* amorphous In-Zn oxide (In:Zn = 1:3), Zn atom (bonded to 4 O; 3.18 Å from the defect) at an O vacancy (charge 0; the missing O was bonded to 2 In and 2 Zn; nearest metals Zn at 1.6 Å, In at 2.0 Å, Zn at 2.2 Å, In at 2.6 Å and Zn at 2.7 Å): HSE06 on r2SCAN geometries (remark: such values missed their lab check; a learned potential made the glass; it may ionize in a larger cell) ⁶⁷Zn quadrupolar coupling constant C_Q 16.2 MHz
* Pt5AgP (platinum silver phosphide) [P4/mmm], r2SCAN structure: HSE06 + Boltzmann transport with a constant mean free path (remark: not checked against measurements; the lattice has imaginary phonons at 295 K in one or more functionals) orbital magnetoresistance with the field perpendicular to the current (three-axis average, field × mean free path = 100 T nm) 2.0 %, orbital magnetoresistance with the field perpendicular to the current (three-axis average, field × mean free path = 1000 T nm) 52 %, longitudinal orbital magnetoresistance Δρ/ρ at Bℓ = 100 T nm, averaged over three axes 0.70 %, longitudinal orbital magnetoresistance Δρ/ρ at Bℓ = 1000 T nm, averaged over three axes 17 %
* S at a Σ = 7 (321)[-111] symmetric tilt boundary in BCC Mo, one solute atom per 0.93 nm²: r2SCAN (remark: only its sign was checked against measurements) Rice-Wang change in work of separation per solute atom, solute at its most stable site on either fracture surface (negative if embrittling) -2.08 eV, change in work of separation per unit area (solute at its most stable site on either fracture surface) -0.36 J/m²
* ferroelectric HfO2 (space group Pca2_1) with yttrium on 12.5% of the cation sites filling contiguous a-normal cation layers in succession and compensated by vacancies on 3.12% of the oxygen sites, stress-free, Hf28Y4O62 cell, uniform polarization reversal through the tetragonal structure: HSE06 on r2SCAN+rVV10 geometries (remark: not checked against measurements; the tetragonal structure is distorted; the reversed state isn't stable) activation energy to reach the tetragonal phase 40.0 meV per formula unit
* ZnSe [F-43m], Hg on Zn's site at the intrinsic stacking fault on (111), charge 0: PBEsol on r2SCAN geometries (remark: not checked against measurements) segregation energy at the site closest to the fault plane (negative = bound) -0.010 eV
* In-Ga-Zn oxide (amorphous, 1:2:1 metal atomic ratio), Ga atom (bonded to 4 O; 3.34 Å from the defect) at interstitial H (charge -1; as a hydroxyl; nearest metals Ga at 2.4 Å, In at 2.5 Å, Ga at 3.0 Å, In at 3.3 Å and Ga at 3.3 Å): HSE06 on r2SCAN geometries (remark: such values missed their lab check; a learned potential made the glass; metals trap two of the electrons, and in HSE06 such forms are almost never as stable as charge +1; includes a lasting rearrangement of the glass) ⁷¹Ga NMR quadrupolar coupling parameter C_Q 14.9 MHz
* zinc-blende SiGe [F-43m], Cd on Si's site, an ordered alloy, charge -2, atom: Ge with 3 Si at 2.36 to 2.37 Å and 1 Cd at 2.51 Å, 2.5 Å from the defect: HSE06 ΔSCF on r2SCAN geometries (remark: such values missed their lab check; one k-point can split like atoms by about 0.3 eV) EB(Ge 2p) − EB(Ge 2p, perfect crystal) -1.23 eV
* SiHCH3(ads) → CH3(ads) + SiH(ads) on NiSi2(111) with Si termination: RPBE//rev-vdW-DF2 forward barrier Ea,fwd, referenced to the adsorbed reactant 1.35 eV
* Mg/Ti co-substituted AlN in the layered hexagonal phase, kept flat, with cation-site fractions of 4.17% and 4.17%, respectively, stress-free, one quasi-random Al44Mg2Ti2N48 cell: LDA (remark: not checked against measurements) relative energy with respect to the wurtzite phase 138.3 meV per formula unit
* complex formation step C3H4N2 + [In(C3H4N2)(H2O)5]³⁺ ⇌ [In(C3H4N2)2(H2O)4]³⁺ + H2O in aqueous medium, ligand, in any protonation state: pyrazole: LC-ωPBE-D3(BJ)/SMD//B3LYP-D4 with no outer waters (remark: the same calculation in ωB97M-V/SMD missed its lab check; the method's mean absolute error on like measurements is 8.8 log units; a structure keeps a stray imaginary mode) log10 of the association constant at 25 °C 4.1
* polar orthorhombic Hf0.5Zr0.5O2 with Si substituting for 3.12% of the cations, stress-free, one quasi-random Zr16Hf15SiO64 cell: HSE06 (remark: not checked against measurements) bulk modulus (Voigt–Reuss–Hill average) 210 GPa, Hill average of the shear modulus, μH 109 GPa
* hydroxylated monoclinic ZrO2(-111), with 4.5 bridging OH per nm², surface O atom (bonded to 2 Zr, and to Zr of the adsorbate; 0.4 Å below the adsorbate-free surface's top heavy atom) beside the adsorbed product of the step (O)2Zr(NMe2)2* + H2O → (O)2Zr(NMe2)(OH)* + HNMe2 (earlier: Zr(NMe2)4 binds at O-H and loses NMe2 as HNMe2, then the grafted group loses NMe2 as HNMe2 to another O-H), coverage 0.75 per nm²: r2SCAN on r2SCAN+rVV10 geometries (remark: the product may have lower forms) Bader charge on O in the ground state -1.30 e, net Bader charge of the core-ionized oxygen atom, core-hole charge included -0.80 e
* fcc Rh(111) with 4.0 × 10¹⁴ Cl atoms/cm², randomly deposited and annealed, mean of 2 samples, 100 Å² surface cell: r2SCAN (remark: not checked against measurements) k∥-conserving fraction of electron reflection 0.42, electron interband reflection coefficient 0.49
* (211) twin boundary in rutile TiO2: r2SCAN (remark: may depend on the cell's size) largest interstitial void radius, measured to the nearest nucleus 2.00 Å
* SiC [P63mc], Ti_Si at a 30° Si-core Shockley partial on the (0001) basal plane, 4H polytype, Burgers vector 1/3⟨1-100⟩, line along ⟨11-20⟩, glide plane (0001), core structure: glide set, with its core atoms paired along the line, one defect per 12.3 Å of line: r2SCAN (remark: this method missed its lab check in Si) binding energy to the dislocation (positive = attractive) at a Fermi level 0.44 eV above the VBM 0.63 eV, binding energy to the dislocation (positive = attractive) at a Fermi level 2.44 eV above the VBM 0.75 eV
* the second transition state in the aqueous oxidation of the Si-C bond of Si(OH)3-CH2SiH3 (a cluster model of SiC or SiCO) by H2SO5, 3 further explicit waters, etchant at 1 mol/L, its parts already together, multistep oxidation; at this point: C-O forms, Si-C breaks, O-O breaks and H transfer: B3LYP-D4/C-PCM distance between the central Si and the leaving C 2.021 Å, magnitude of the imaginary wavenumber 507 cm-1